An O atom (neighbours In at 2.13 Å (which has 5 O), In at 2.22 Å (5 O), In at 2.29 Å (5 O), In at 2.32 Å (5 O); 2.49 Å from the defect) at an O vacancy (charge +1; the missing O was bonded to 2 In and 1 Ga; nearest metals In at 1.9 Å, In at 2.0 Å, Ga at 2.8 Å, In at 3.2 Å and In at 4.0 Å) in amorphous indium gallium zinc oxide with an atomic ratio of In:Ga:Zn = 4:1:1 was studied in HSE06 on r2SCAN geometries (remark: a learned potential made the glass; it may ionize in a larger cell; this form is never the stable one in HSE06), where its net s spin on the atom (in its PAW sphere) equals 0.008 electrons and its net p spin on the atom (in its PAW sphere) equals 0.033 electrons.

oxygen vacancy with 2 incorporated hydrogen atoms near the interface of amorphous HfO$_{2}$ on amorphous InGaZn$_{4}$O$_{7}$ (0.9 angstroms inside the InGaZn$_{4}$O$_{7}$ (amorphous) from interface 2) was studied in HISS (remark: one site in one model; shallow levels aren't counted; the passivant doesn't stay bonded at the defect; a nearby site is lower; a lower state of another sort isn't counted; includes a wider rearrangement of the stack), where its stable charge with the Fermi level at the VBM of amorphous InGaZn4O7 equals 4 e and its stable charge with the Fermi level at the CBM of amorphous InGaZn4O7 equals 2 e.

Within scalar-relativistic MP2, an isolated pair of neutral O and Mo atoms (lowest electronic state found, relative to the separate atoms) (remark: not checked against measurements) is found to have an interaction energy (0.7 Å apart) of 212.8 eV, an interaction energy (0.8 Å apart) of 116.6 eV, an interaction energy (0.9 Å apart) of 63.81 eV, an interaction energy (1 Å apart) of 34.12 eV, an interaction energy (1.1 Å apart) of 16.94 eV and an interaction energy (1.2 Å apart) of 6.681 eV.

An O atom (bonded to 2 In and 2 Zn; 3.50 Å from the defect) at interstitial H (charge +1; as a hydroxyl; nearest metals Zn at 2.2 Å, Zn at 2.6 Å, In at 2.6 Å, In at 2.7 Å and In at 2.8 Å) in amorphous indium gallium zinc oxide with an atomic ratio of In:Ga:Zn = 4:2:3 was studied in DFT-r2SCAN (remark: not checked against measurements; a learned potential made the glass; without the cell's charged background, about 0.2 eV higher per unit of positive charge; with the core hole its sign may differ), where its initial-state O 1s binding-energy shift (relative to its element's mean in the defect-free film) equals 0.23 eV and its initial-state O 1s binding-energy shift (relative to the same atom without the defect) equals 0.07 eV.

Within PBEsol + Landauer transport, C at the Σ3 (111) symmetric tilt boundary about [1-10] in bcc Mo (interstitial occupancy, solute areal density of 1.45×10¹⁴ cm⁻²) (remark: the same calculation in r2SCAN missed its lab check on pure metals' clean boundaries; may not be converged) is found to have a specific resistance added to the clean boundary's of 0.052 fΩ m², a specific resistance of 0.824 fΩ m², a mean electron reflection probability of 50.8 % and a Landauer conductance per area of 0.6163 ×10¹⁵ S/m².

Within PBEsol ΔSCF on r2SCAN geometries, the complex formed by a native oxygen interstitial and silicon incorporated on the hafnium sublattice in HfZrO$_{4}$ (Pc, no. 7) (polar orthorhombic phase, Hf and Zr in alternate (001) planes, charge 0, atom: O with 1 O at 1.44 Å, 1 Si at 1.74 Å and 1 Zr at 2.80 Å, part of the defect) (remark: such values missed their lab check) is found to have a core-level O 1s binding-energy shift (relative to the mean over O's sites in the perfect crystal) of 1.75 eV.

Within rev-vdW-DF2, *Ti(NH$_{2}$) → *Ti(NH) + *H on the N/Ti-terminated TiN(100) facet (remark: this method puts whole depositions too far uphill) is found to have a reaction energy (each species adsorbed separately) of 0.52 eV.

missing O atom with F added, near the boundary of amorphous HfO$_{2}$ on amorphous InGa$_{3}$Zn$_{2}$O$_{8}$ (6.3 angstroms inside the InGa$_{3}$Zn$_{2}$O$_{8}$ (amorphous) from interface 1) was studied in DFT-r2SCAN (remark: one site in one model; shallow levels aren't counted; includes a wider rearrangement of the stack), where its stable charge across the gap of amorphous InGa3Zn2O8 equals 1 e.

An In atom (neighbours O at 2.10, 2.13, 2.18, 2.18 and 2.21 Å; nearest metal Ga at 3.00 Å; 2.24 Å from the defect) at an O vacancy (charge +1; the missing O was bonded to 4 In; nearest metals In at 2.1 Å, In at 2.2 Å, In at 2.6 Å, In at 2.6 Å and In at 3.7 Å) in amorphous indium gallium zinc oxide with an atomic ratio of In:Ga:Zn = 3:1:1 was studied in DFT-r2SCAN (remark: not checked against measurements; a learned potential made the glass; it may ionize in a larger cell; this method's Ga and In couplings were 30 to 70% too small in two measured radicals; the isotropic part lacks core polarization; this form is never the stable one in HSE06), where its isotropic ¹¹⁵In hyperfine coupling equals 858 MHz, its principal ¹¹⁵In hyperfine value (smallest in size) equals 834 MHz, its principal ¹¹⁵In hyperfine value (middle in size) equals 835 MHz and its principal ¹¹⁵In hyperfine value (largest in size) equals 905 MHz.

Within DFT-r2SCAN, an O atom (bonded to 2 In and 2 Zn; 2.44 Å from the defect) at interstitial H (charge -1; as H on metal; nearest metals Zn at 1.5 Å, In at 2.2 Å, Zn at 2.5 Å, In at 2.6 Å and Zn at 2.8 Å) in In-Zn-O in the amorphous phase (In:Zn at. ratio 1:2) (remark: not checked against measurements; a learned potential made the glass; usually not the lowest form at this charge; includes a lasting rearrangement of the glass; without the cell's charged background, about 0.2 eV higher per unit of positive charge; with the core hole its sign may differ) is found to have an initial-state O 1s binding-energy shift (relative to its element's mean in the defect-free film) of -0.17 eV and an initial-state O 1s binding-energy shift (relative to the same atom without the defect) of 0.10 eV.

Within a collision-limit estimate on r2SCAN-D4//PBE0-D3(BJ), the gas-phase reaction SnH3(SMe) → SnH3 + SMe (remark: not checked against measurements) is found to have a log10 of an upper bound on the high-pressure rate constant in s⁻¹ (200 °C) of -12.1, a log10 of an upper bound on the high-pressure rate constant in s⁻¹ (300 °C) of -7.0 and a log10 of an upper bound on the high-pressure rate constant in s⁻¹ (400 °C) of -3.3.

Ir4Si5 (P21/m) was studied in rev-vdW-DF2, where its highest phonon frequency, without LO-TO splitting equals 490 cm-1, its zero-point energy equals 0.045 eV/atom and its vibrational entropy at 298 K per mole of formula units equals 241.9 J/(mol K).

Within r2SCAN-D4//ωB97X-D3(BJ), the gas-phase ligand exchange Ni(CH2CHCH2)Cp + Al(CH3)2Cl → NiCpCl + Al(CH2CHCH2)(CH3)2 (remark: not checked against measurements) is found to have a reaction enthalpy at 298 K of 117.7 kJ/mol.

The complex formed by an oxygen vacancy defect and sulfur incorporated on the oxygen sublattice in B4 ZnO (charge +2, atom: S with 4 Zn at 2.21 to 2.28 Å, part of the defect) was studied in r2SCAN ΔSCF (remark: such values missed their lab check, which had only other elements), where its core-level S 2p binding-energy shift (relative to S on O's site at charge 0) equals 1.03 eV, its initial-state part of the S 2p shift (relative to S on O's site at charge 0) equals 1.10 eV and its final-state (screening) part of the S 2p shift (relative to S on O's site at charge 0) equals -0.07 eV.

A C atom (in C7H10HfN; bonded to H, 2 C and Hf; one of 5 alike) of the adsorbed product of the step O-Hf(C5H5)(NMe2)2* → O-Hf(C5H5)(NMeCH2)* + HNMe2 (earlier: HfCp(NMe2)3 binds at O-H and loses NMe2 as HNMe2) on α-cristobalite SiO$_{2}$(101) with 4.9 Q³ silanols/nm² (coverage = 0.61/nm2) was studied in HSE06 ΔSCF on r2SCAN+rVV10 geometries (remark: not checked against measurements; the product may have lower forms), where its core-level C 1s binding-energy shift (relative to C bonded to H, 2 C and Hf in gaseous HfCp(NMe2)3) equals -0.02 eV.

The reaction H* + H* → H2(g) (recombinative desorption) at neighbouring atoms of two dimers in one row (Si-H and Si-H) on otherwise clean silicon(001)-2×1, strained by +3.0% in-plane (cell cross-section 2.51 nm² parallel to the surface) was studied in rev-vdW-DF2//r2SCAN+rVV10 (remark: r2SCAN+rVV10 missed its lab check on barriers; a bare dimer is flat rather than buckled in some state; on this stretched face a flat dimer may be lower), where its activation barrier equals 1.98 eV and its reverse barrier (from the adsorbed products) equals 0.19 eV.

Within DFT-r2SCAN, C substituting for Si at the coincidence interface of B20 CoSi(001) with Ti-terminated TiN(111) (one solute atom per 1.15 nm², matched at 6:15 surface cells, rotated by 0°, TiN strained by 1.5% and -2.4%) (remark: not checked against measurements; an idealized interface, with no sites tried inside the TiN; may not be fully relaxed; the host has moments that may be an artifact; the interface was relaxed in a higher electronic state) is found to have a segregation energy from a substitutional site in bulk CoSi (negative if bound) (most stable site) of -2.37 eV.

Gd-doped polar orthorhombic HfO$_{2}$ (Pca2₁) with Gd on 12.5% of cation sites and charge-compensating vacancies on 3.12% of O sites ((111) film, equibiaxial strain +2%, one SQS realization, cell contents Hf$_{28}$Gd$_{4}$O$_{62}$) was studied in DFT (LDA) (remark: not checked against measurements; the polar phase is strongly distorted), where its mean static permittivity (at fixed strain) equals 28.4, its static permittivity normal to the film (at fixed strain) equals 27.1, its mean optical permittivity equals 5.02, its static permittivity along the long axis a (at fixed strain) equals 22.3, its static permittivity along b (at fixed strain) equals 27.3 and its static permittivity along the polar axis c (at fixed strain) equals 35.7.

Within optB88-vdW//rev-vdW-DF2, an adlayer of atomic O on Si-terminated MnP-type RhSi(011) (axes b < a < c) (1.58 nm² cell) (remark: not checked against measurements; the surface itself rearranges; lies above a mixture of thinner and denser layers in rev-vdW-DF2) is found to have a mean formation energy per adsorbate (5.1 per nm², against O2(g)) of -2.48 eV and a mean formation energy per adsorbate (7.6 per nm², against O2(g)) of -2.70 eV.

Within transition-state theory on r2SCAN+rVV10, the reaction Mo(cht)(CO)3 → Mo(cht)(CO)2* + CO* (Mo(cht)(CO)3 = tricarbonyl(cycloheptatriene)molybdenum) at a full inhibitor layer of 3-hexyne (bound by hexyne → C6H9* + ½ H2; 3.4 per nm²) on clean W(110) (in-plane cell area 1.48 nm², pressure of the gas 10 Pa) (remark: not checked against measurements; a product has no bond to the surface, and might desorb; an unconfirmed saddle; the product can fall back, so it assumes a further step that takes 1 s; with estimated vibrations) is found to have a log10 of the net rate per site in s⁻¹, ignoring competing reactions (150 °C) of -29.0, a log10 of the net rate per site in s⁻¹, ignoring competing reactions (250 °C) of -27.0 and a log10 of the net rate per site in s⁻¹, ignoring competing reactions (350 °C) of -25.5.

Within DFT-r2SCAN, a Ga atom (bonded to 4 O; 2.39 Å from the defect) at interstitial H (charge -1; as a hydroxyl; nearest metals Zn at 2.3 Å, Ga at 2.4 Å, Ga at 2.4 Å, In at 2.8 Å and In at 2.9 Å) in amorphous In-Ga-Zn oxide (In:Ga:Zn = 2:2:1) (remark: such values missed their lab check; a learned potential made the glass; it may ionize in a larger cell; metals trap two of the electrons, and in HSE06 such forms are almost never as stable as charge +1) is found to have a quadrupole coupling C_Q of ⁷¹Ga of -16.6 MHz and a field-gradient asymmetry η of 0.54.

Within HSE06 on r2SCAN+rVV10 geometries, Zn+Si co-substituted AlN in the zinc blende structure (cation site fractions: Zn 25%, Si 25%) (zero stress, one Al$_{24}$Zn$_{12}$Si$_{12}$N$_{48}$ special quasirandom structure (SQS)) (remark: not checked against measurements) is found to have a highest filled level relative to the wurtzite phase's (aligned at the anions) of -0.05 eV and a lowest empty level relative to the wurtzite phase's (aligned at the anions) of -0.47 eV.

Within PBE0-D3(BJ)//ωB97X-D3(BJ), the gas-phase dissociative ionization e⁻ + Ta(SiMe3)Cl4 → TaCl4⁺ + SiMe3 + 2 e⁻ (remark: not checked against measurements) is found to have a thermochemical threshold energy at 0 K of 9.20 eV.

Within r2SCAN ΔSCF, Si on Hf's site next to interstitial H in monoclinic HfO2 (P21/c) (charge +1, atom: Hf with 7 O at 2.02 to 2.47 Å, 3.1 Å from the defect) (remark: such values missed their lab check, which had only other elements; the frozen core may make Hf's shifts 10 to 20% too large) is found to have a core-level Hf 4f binding-energy shift (relative to the perfect crystal) of 0.62 eV, an initial-state part of the Hf 4f shift (relative to the perfect crystal) of 0.63 eV and a final-state (screening) part of the Hf 4f shift (relative to the perfect crystal) of -0.01 eV.